DFT results

Within PBE0-D3(BJ), the gas-phase reaction TiCl3(Me-amd) → TiCl3 + Me-amd (Me-amd: N,N'-dimethylacetamidinato) (remark: not checked against measurements) is found to have an enthalpy of bond dissociation at 298 K of 332.1 kJ mol⁻¹ and an entropy of reaction at 298 K and 1 bar of 174 J/(mol K).
the gas-phase reaction W(nPr)F5 → WF5 + nPr was studied in CCSD(T)//PBE0-D3(BJ), where its enthalpy of bond dissociation at 298 K equals 196.8 kJ mol⁻¹.
Within r²SCAN-D4//PBE0-D3(BJ), the gas-phase reaction PCl2(NH2) → PCl2 + NH2 (remark: not checked against measurements) is found to have an enthalpy of bond dissociation at 298 K of 316.7 kJ mol⁻¹.
the gas-phase reaction AlH2(OiPr) → AlH2 + OiPr was studied in r²SCAN-D4//PBE0-D3(BJ) (remark: not checked against measurements), where its enthalpy of bond dissociation at 298 K equals 461.2 kJ mol⁻¹.
Within CCSD(T)//PBE0-D3(BJ), the gas-phase reaction MoO2F2 → MoO2F + F is found to have an enthalpy of bond dissociation at 298 K of 537.7 kJ mol⁻¹.
Within ωB97M(2)//PBE0-D3(BJ), the gas-phase reaction V(tBu)4 → V(tBu)3 + tBu is found to have an enthalpy of bond dissociation at 298 K of 161.6 kJ mol⁻¹.
Within r²SCAN-D4//PBE0-D3(BJ), the gas-phase reaction Ba(dmamp)2 → Ba(dmamp) + dmamp (dmamp: 1-dimethylamino-2-methyl-2-propoxo) (remark: not checked against measurements) is found to have an enthalpy of bond dissociation at 298 K of 387.3 kJ mol⁻¹.
Within r²SCAN-D4//PBE0-D3(BJ), the gas-phase reaction Ag(hfac)(C2Me2) → Ag(hfac) + butyne (C2Me2: 2-butyne, butyne: 2-butyne, hfac: hexafluoroacetylacetonato) (remark: not checked against measurements) is found to have an enthalpy of bond dissociation at 298 K of 136.8 kJ mol⁻¹.
the gas-phase reaction Mo(C6H6)2 → Mo(C6H6) + C6H6 was studied in ωB97M-V//PBE0-D3(BJ) (remark: not checked against measurements; unsure, as CCSD(T) disagrees), where its enthalpy of bond dissociation at 298 K equals 326.7 kJ mol⁻¹, its ΔG (298 K, 1 bar) equals 273 kJ mol⁻¹, its ΔG (500 K, 1 bar) equals 235 kJ mol⁻¹ and its ΔG (700 K, 1 bar) equals 199 kJ mol⁻¹.
Within CCSD(T)//PBE0-D3(BJ), the gas-phase reaction Ti(C5Me5)F3 → Ti(C5Me5)F2 + F is found to have an enthalpy of bond dissociation at 298 K of 539.8 kJ mol⁻¹.
the gas-phase reaction MoF4(OH) → MoF3(OH) + F was studied in ωB97M(2)//PBE0-D3(BJ), where its enthalpy of bond dissociation at 298 K equals 426.1 kJ mol⁻¹.
Within ωB97M-V//PBE0-D3(BJ), the gas-phase reaction HfCpF3 → HfCpF2 + F (remark: not checked against measurements) is found to have an enthalpy of bond dissociation at 298 K of 650.8 kJ mol⁻¹, a ΔG (298 K, 1 bar) of 601 kJ mol⁻¹, a ΔG (500 K, 1 bar) of 568 kJ mol⁻¹ and a ΔG (700 K, 1 bar) of 535 kJ mol⁻¹.
the gas-phase reaction ScCl2I → ScCl2 + I was studied in r²SCAN-D4//PBE0-D3(BJ) (remark: not checked against measurements), where its enthalpy of bond dissociation at 298 K equals 354.2 kJ mol⁻¹.
Within ωB97M(2)//PBE0-D3(BJ), the gas-phase reaction YCl2I → YCl2 + I (remark: not checked against measurements) is found to have an enthalpy of bond dissociation at 298 K of 367.2 kJ mol⁻¹.
Within ωB97M(2)//PBE0-D3(BJ), the gas-phase reaction MoO2Cl2 → MoO2Cl + Cl is found to have an enthalpy of bond dissociation at 298 K of 413.4 kJ mol⁻¹.
the gas-phase reaction GeH3(NEt2) → GeH3 + NEt2 was studied in CCSD(T)//PBE0-D3(BJ) (remark: not checked against measurements), where its enthalpy of bond dissociation at 298 K equals 296.3 kJ mol⁻¹.